DFT results

When aqueous [HfF4(OH)2]²⁻ (octahedral, singlet) is calculated with ωB97M-V/SMD//B3LYP-D4 with no outer waters, the intrinsic atomic orbital charge on Hf is 1.77 e, the mean intrinsic atomic orbital charge per F ligand is -0.65 e, the mean intrinsic atomic orbital charge per hydroxide ligand is -0.58 e and the intrinsic atomic orbital charge on the most positive H is 0.384 e.
We ran ωB97M-V/SMD//B3LYP-D4 with no outer waters on [Hf(OH)6]²⁻(aq) (singlet state, octahedral geometry) and found that its intrinsic atomic orbital charge on Hf is 1.63 e, its mean intrinsic atomic orbital charge per hydroxide ligand is -0.60 e and its intrinsic atomic orbital charge on the most positive H is 0.374 e.
We ran ωB97M-V/SMD//B3LYP-D4 with no outer waters on [Hf(C2O4)2(H2O)4]⁰(aq) (square antiprismatic, singlet, ligand bound by 4 carboxyl O; ligand, in any protonation state: oxalate) and found that its intrinsic atomic orbital charge on Hf is 1.79 e, its mean intrinsic atomic orbital charge per oxalate ligand is -1.33 e, its mean intrinsic atomic orbital charge per water ligand is 0.22 e and its intrinsic atomic orbital charge on the most positive H is 0.446 e.
We ran ωB97M-V/SMD//B3LYP-D4 with no outer waters on [HfF2(H2O)6]²⁺ in aqueous solution (dodecahedral geometry, singlet state) and found that its intrinsic atomic orbital charge on Hf is 1.85 e, its mean intrinsic atomic orbital charge per F ligand is -0.56 e, its mean intrinsic atomic orbital charge per water ligand is 0.21 e and its intrinsic atomic orbital charge on the most positive H is 0.449 e.
When [HfCl(OH)2(H2O)4]⁺(aq) (pentagonal-bipyramidal environment, total spin 0) is calculated with ωB97M-V/SMD//B3LYP-D4 with no outer waters, the intrinsic atomic orbital charge on Hf is 1.63 e, the intrinsic atomic orbital charge on the Cl ligand is -0.56 e, the mean intrinsic atomic orbital charge per water ligand is 0.20 e, the mean intrinsic atomic orbital charge per hydroxide ligand is -0.44 e and the intrinsic atomic orbital charge on the most positive H is 0.445 e.
When [Hf(HPO4)(H2PO4)(OH)(H2O)3]⁰(aq) (pentagonal bipyramidal, singlet, ligand bound by 3 phosphoryl O, protonated at phosphoryl O ×3; ligand, in any protonation state: phosphate) is calculated with ωB97M-V/SMD//B3LYP-D4 with no outer waters, the intrinsic atomic orbital charge on Hf is 1.69 e, the intrinsic atomic orbital charge on the H2PO4 ligand is -0.61 e, the intrinsic atomic orbital charge on the HPO4 ligand is -1.36 e, the mean intrinsic atomic orbital charge per water ligand is 0.22 e, the intrinsic atomic orbital charge on the hydroxide ligand is -0.38 e and the intrinsic atomic orbital charge on the most positive H is 0.447 e.
We ran ωB97M-V/SMD//B3LYP-D4 with no outer waters on [HfF5(H2O)2]- in aqueous media (pentagonal-bipyramidal environment, total spin 0) and found that its intrinsic atomic orbital charge on Hf is 1.84 e, its mean intrinsic atomic orbital charge per F ligand is -0.63 e, its mean intrinsic atomic orbital charge per water ligand is 0.17 e and its intrinsic atomic orbital charge on the most positive H is 0.431 e.
When aqueous [Hf(OH)2(H2O)6]²⁺ (dodecahedral, singlet) is calculated with ωB97M-V/SMD//B3LYP-D4 with no outer waters, the intrinsic atomic orbital charge on Hf is 1.75 e, the mean intrinsic atomic orbital charge per water ligand is 0.20 e, the mean intrinsic atomic orbital charge per hydroxide ligand is -0.47 e and the intrinsic atomic orbital charge on the most positive H is 0.444 e.
We ran ωB97M-V/SMD//B3LYP-D4 with no outer waters on [HfCl2(OH)2(H2O)2]⁰(aq) (distorted octahedral structure, 2S + 1 = 1) and found that its intrinsic atomic orbital charge on Hf is 1.50 e, its mean intrinsic atomic orbital charge per Cl ligand is -0.53 e, its mean intrinsic atomic orbital charge per water ligand is 0.18 e, its mean intrinsic atomic orbital charge per hydroxide ligand is -0.41 e and its intrinsic atomic orbital charge on the most positive H is 0.442 e.
When aqueous [Hf(C2H4NO2)(OH)4]⁻ (distorted octahedral, singlet, ligand bound by 1 amine N and 1 carboxyl O; ligand, in any protonation state: glycinate) is calculated with ωB97M-V/SMD//B3LYP-D4 with no outer waters, the intrinsic atomic orbital charge on Hf is 1.66 e, the intrinsic atomic orbital charge on the glycinate ligand is -0.54 e, the mean intrinsic atomic orbital charge per hydroxide ligand is -0.53 e and the intrinsic atomic orbital charge on the most positive H is 0.390 e.